Computed values

OH-terminated α-cristobalite SiO2(101), 4.9 single SiOH/nm², reaction O-Mn(EtCp)* + H2S → O-Mn(SH)* + EtCpH (co-reactant's ligand exchange; following O-H* + Mn(EtCp)2 → O-Mn(EtCp)* + EtCpH; the grafted Mn is bonded to one O and one OH of the surface), slab model with a 1.63 nm² lateral cell by r2SCAN+rVV10 => Bader charge on the reacting Mn atom in the transition state 1.39 e, Bader charge on the reacting S atom in the transition state -0.36 e, Bader charge on the reacting H atom in the transition state 0.23 e